Simulation summary

compound  space group  functional  real dielectric function ε<sub>1</sub>(633 nm)  imaginary relative permittivity (2nk) at 633 nm
KMnTe<sub>2</sub>  No. 119  r2SCAN+rVV10  2.7  0.23
YMgBi<sub>2</sub>  No. 129  r2SCAN+rVV10  7.8  21
Y<sub>3</sub>Ag  No. 71  r²SCAN  -1.7  14
GaAl<sub>3</sub>  No. 47  r²SCAN  -61  27
IrSnAs  No. 14  r²SCAN  5.8  9.8
Y4NiAl12  Im-3m  r²SCAN  -0.06  26
Mg<sub>8</sub>Ga<sub>2</sub>Sn  No. 12  r²SCAN  -16  39
Ni<sub>2</sub>PdSb<sub>6</sub>  No. 162  r²SCAN  -3.4  38
Ti<sub>2</sub>AgZn<sub>3</sub>  No. 123  r²SCAN  -4.9  18
La<sub>3</sub>RuAl  No. 2  r²SCAN  -3.1  21
Sc<sub>2</sub>SnP  No. 166  r²SCAN  1.0  11
Au<sub>5</sub>Zn<sub>2</sub>Ga<sub>2</sub>  No. 12  r²SCAN  -14  19
Sc2Zn2Ga  Cmmm  r²SCAN  -2.2  14
TiPd5In4  P4/mmm  r²SCAN  -4.6  13
Zr<sub>2</sub>Co<sub>2</sub>Pd  No. 127  r²SCAN  1.7  30
Ti2IrPdAl2  P-6m2  r²SCAN  -3.8  23